DFT results

[ωB97M(2)//PBE0-D3(BJ)] gas-phase reaction Zn(OtBu)2 + H2S → Zn(OtBu)(SH) + tBuOH (remark: not checked against measurements; the reactants first form a complex; the barrier from the reactants' complex may be much higher): activation enthalpy at 298 K (one step, from separated reactants) = -13.8 kJ/mol
[ωB97M-V//ωB97X-D3(BJ)] gas-phase reaction Al(CH3)3 + Si(OCH3)(OSiH3)3 → Al(OSi(OSiH3)3)(CH3)2 + C2H6, second reactant: a molecular model of a methoxy group; surface modeled: silica (remark: not checked against measurements): activation enthalpy at 298 K (from separated reactants, singlet path) = 163.7 kJ/mol
[PW6B95-D3(BJ)//ωB97X-D3(BJ)] gas-phase reaction Hf(CH3)2Cp2 + cyclo[OSiH2OSiH2OSiH2] → Hf(OSiH2OSiH2OSiH2(cyclo[CHCHCHCHCH]))(CH3)2Cp, second reactant: a molecular model of a siloxane ring of three Si; surface modeled: silica (remark: not checked against measurements; another of the model's groups binds in the highest saddle, which may lie too low): activation enthalpy at 298 K (from separated reactants, singlet path) = 145.4 kJ/mol
[r2SCAN-D4//ωB97M-V] the gas-phase reaction InI3 + HF → InFI2 + HI (remark: not checked against measurements; the saddle lies below the separated products; the barrier from the reactants' complex may be much higher): activation enthalpy at 298 K (one step, from separated reactants) = 30.1 kJ/mol
[r2SCAN-D4//PBE0-D3(BJ)] gas-phase reaction Hf(NHEt)(NMe2)3 → Hf(NH2)(NMe2)3 + C2H4 (remark: not checked against measurements): activation enthalpy at 298 K (one step) = 263.3 kJ/mol
[r2SCAN-D4//ωB97X-D3(BJ)] the gas-phase protolysis WF6 + (CH3)3CNH2 → W((CH3)3CNH)F5 + HF (remark: the same calculation in ωB97M-V missed its lab check on activation energies): activation enthalpy at 298 K (from separated reactants, singlet path) = 83.3 kJ/mol
[ωB97M-V//PBE0-D3(BJ)] the gas-phase reaction MoBr4 + SiH4 → MoHBr3 + SiH3Br (remark: not checked against measurements; oxidative addition wasn't searched): activation enthalpy at 298 K (one step, from separated reactants) = 94.3 kJ/mol, Gibbs energy of activation at 298 K and 1 bar (one step, from separated reactants) = 133 kJ/mol, Gibbs energy of activation at 500 K and 1 bar (one step, from separated reactants) = 160 kJ/mol, Gibbs energy of activation at 700 K and 1 bar (one step, from separated reactants) = 186 kJ/mol
[PBE0-D3(BJ)//ωB97X-D3(BJ)] AlCl₃ + Si₂H₆ → Al(SiH₃)Cl₂ + SiH₃Cl (silylation, gas phase) (remark: not checked against measurements; part of the path wasn't followed, so the barrier may be higher): activation enthalpy at 298 K (from separated reactants, singlet path) = 102.3 kJ/mol
[CCSD(T)//ωB97X-D3(BJ)] CuCl + SiHCl₃ → Cu(SiCl₃) + HCl (silylation, gas phase) (remark: not checked against measurements; its basis overbinds saddles with such heavy atoms, so the barrier is probably too low): activation enthalpy at 298 K (from separated reactants, singlet path) = 82.8 kJ/mol
[PBE0-D3(BJ)] the gas-phase reaction BiCl3 + HF → BiFCl2 + HCl (remark: not checked against measurements; the saddle lies below the separated products; the barrier from the reactants' complex may be much higher): activation enthalpy at 298 K (one step, from separated reactants) = 33.3 kJ/mol, activation entropy at 298 K and 1 bar (one step, from separated reactants) = -132 J/(mol K)
[r2SCAN-D4//ωB97X-D3(BJ)] NbF₅ + SiHCl₃ → Nb(SiCl₃)F₄ + HF (silylation, gas phase) (remark: not checked against measurements; the saddle lies below the separated products): activation enthalpy at 298 K (from separated reactants, singlet path) = 152.5 kJ/mol
[optB88-vdW//PBE0-D3(BJ)] gas-phase reaction SiH2Br2 → SiBr2 + H2 (remark: the same calculation in ωB97M-V missed its lab check on main-group barriers): activation enthalpy at 298 K (one step) = 262.2 kJ/mol
[r2SCAN-D4//PBE0-D3(BJ)] gas-phase reaction InH2(NHMe) → InH3 + HN=CH2 (remark: not checked against measurements; the saddle lies below the separated products): activation enthalpy at 298 K (one step) = 127.2 kJ/mol
[r2SCAN-D4//PBE0-D3(BJ)] gas-phase reaction WEt6 + NH3 → WEt5(NH2) + C2H6 (remark: not checked against measurements; the barrier from the reactants' complex may be much higher): activation enthalpy at 298 K (one step, from separated reactants) = 59.0 kJ/mol
[PBE0-D3(BJ)//ωB97X-D3(BJ)] gas-phase reaction MoOF4 + SiH(NH2)3 → MoH(OSi(NH2)3)F4, second reactant: a molecular model of a hydride on nitride; surface modeled: silicon nitride (remark: not checked against measurements; another of the model's groups binds in the highest saddle, which may lie too low): activation enthalpy at 298 K (from separated reactants, singlet path) = 52.1 kJ/mol
[r2SCAN-D4//PBE0-D3(BJ)] gas-phase reaction MoCl4(thf)2 + SiH4 → MoHCl3(thf)2 + SiH3Cl, thf: tetrahydrofuran (remark: not checked against measurements; oxidative addition wasn't searched): activation enthalpy at 298 K (one step, from separated reactants) = 80.1 kJ/mol
[RPBE//PBE0-D3(BJ)] gas-phase reaction AlH(CH3)Cl → AlCl + CH4 (remark: the same calculation in ωB97M-V missed its lab check on main-group barriers): activation enthalpy at 298 K (one step) = 296.2 kJ/mol
[ωB97M-V//PBE0-D3(BJ)] gas-phase reaction Ir(thd)(C2H4)2 + H2 → IrH(C2H4)2 + Hthd, thd: 2,2,6,6-tetramethyl-3,5-heptanedionato (remark: not checked against measurements; the saddle lies below the separated products; oxidative addition wasn't searched): activation enthalpy at 298 K (one step, from separated reactants) = 125.2 kJ/mol, Gibbs energy of activation at 298 K and 1 bar (one step, from separated reactants) = 154 kJ/mol, Gibbs energy of activation at 500 K and 1 bar (one step, from separated reactants) = 176 kJ/mol, Gibbs energy of activation at 700 K and 1 bar (one step, from separated reactants) = 199 kJ/mol
[ωB97M-V//PBE0-D3(BJ)] gas-phase reaction CH3NCHC(CH2)OH → CH2CCHNCH2 + H2O (remark: this method missed its lab check on main-group barriers): activation enthalpy at 298 K (one step) = 344.0 kJ/mol
[ωB97M-V//PBE0-D3(BJ)] gas-phase reaction YCp3 + H2O → YCp2(OH) + CpH (remark: not checked against measurements; the saddle lies below the separated products; the barrier from the reactants' complex may be much higher): activation enthalpy at 298 K (one step, from separated reactants) = 15.5 kJ/mol, Gibbs energy of activation at 298 K and 1 bar (one step, from separated reactants) = 55 kJ/mol, Gibbs energy of activation at 500 K and 1 bar (one step, from separated reactants) = 84 kJ/mol, Gibbs energy of activation at 700 K and 1 bar (one step, from separated reactants) = 112 kJ/mol
[r2SCAN-D4//ωB97X-D3(BJ)] the gas-phase abstraction Ru(cymene)(tmm) + H → Ru(cyclo[C(CH(CH3)2)CHCHC(CH2)CHCH])(tmm) + H2, cymene: p-cymene, tmm: trimethylenemethane (remark: the same calculation in ωB97M-V missed its lab check on activation energies): activation enthalpy at 298 K (from separated reactants, doublet path) = -9.3 kJ/mol
[ωB97M(2)//PBE0-D3(BJ)] gas-phase reaction MoO2HBr → MoO2 + HBr (remark: not checked against measurements; the saddle lies below the separated products; the products need a change of spin): activation enthalpy at 298 K (one step) = 276.1 kJ/mol
[r2SCAN-D4//ωB97X-D3(BJ)] the gas-phase ligand exchange NbI5 + SiH2Cl2 → NbClI4 + SiH2ClI (remark: not checked against measurements): activation enthalpy at 298 K (from separated reactants, singlet path) = 77.0 kJ/mol
[ωB97M-V//ωB97X-D3(BJ)] gas-phase reaction of RhCl(CO) with CH₃OH giving the oxidative-addition product RhH(CH₃O)Cl(CO) (remark: this method missed its lab check on activation energies): activation enthalpy at 298 K (from separated reactants, triplet path) = 146.4 kJ/mol
[CCSD(T)//PBE0-D3(BJ)] gas-phase reaction AlCl2(NHtBu) → AlCl2(NH2) + Me2C=CH2 (remark: not checked against measurements): activation enthalpy at 298 K (one step) = 308.2 kJ/mol
[ωB97M(2)//PBE0-D3(BJ)] gas-phase reaction BH3 + NH3 → BH2(NH2) + H2 (remark: not checked against measurements; the barrier from the reactants' complex may be much higher): activation enthalpy at 298 K (one step, from separated reactants) = 32.9 kJ/mol
[CCSD(T)//PBE0-D3(BJ)] gas-phase reaction ZnMe(iBu) → ZnHMe + Me2C=CH2 (remark: not checked against measurements): activation enthalpy at 298 K (one step) = 175.7 kJ/mol
[ωB97M(2)//PBE0-D3(BJ)] gas-phase reaction Al(N(CH3)2)2(iPr-amd) → Al(CH3CH(CH2)NC(CH3)NCH(CH3)CH3)(N(CH3)2) + HN(CH3)2, iPr-amd: N,N'-diisopropylacetamidinate (remark: the same calculation in ωB97M-V missed its lab check on main-group barriers): activation enthalpy at 298 K (one step) = 215.8 kJ/mol
[ωB97M(2)//PBE0-D3(BJ)] gas-phase reaction ZnCl(NEtMe) → ZnHCl + MeN=CHMe (remark: not checked against measurements): activation enthalpy at 298 K (one step) = 175.7 kJ/mol
[ωB97M-V//PBE0-D3(BJ)] the gas-phase reaction AlEt3 + NH3 → AlEt2(NH2) + C2H6 (remark: not checked against measurements; the barrier from the reactants' complex may be much higher): activation enthalpy at 298 K (one step, from separated reactants) = 12.4 kJ/mol, Gibbs energy of activation at 298 K and 1 bar (one step, from separated reactants) = 58 kJ/mol, Gibbs energy of activation at 500 K and 1 bar (one step, from separated reactants) = 89 kJ/mol, Gibbs energy of activation at 700 K and 1 bar (one step, from separated reactants) = 119 kJ/mol
[PBE0-D3(BJ)] the gas-phase reaction Ta(tBu)Cl4 → TaHCl4 + Me2C=CH2 (remark: not checked against measurements; the saddle lies below the separated products): activation enthalpy at 298 K (one step) = 87.6 kJ/mol, activation entropy at 298 K and 1 bar (one step) = -20 J/(mol K)
[ωB97M-V//ωB97X-D3(BJ)] gas-phase reaction HfCl4 + Si(NH2)4 → Hf(NHSi(NH2)3)Cl3 + HCl, second reactant: a molecular model of an amino group; surface modeled: silicon nitride (remark: not checked against measurements; the saddle lies below the separated products; another of the model's groups binds in the highest saddle, which may lie too low): activation enthalpy at 298 K (from separated reactants, singlet path) = -17.9 kJ/mol